Computed values

r2SCAN+SOC predicts that ordered PtSi0.75Ge0.25 [Pm] (remark: doubtful: it includes the strain energy of another functional's geometry) has a mixing enthalpy with respect to Pnma PtSi and Pnma PtGe of 4.416 meV/atom.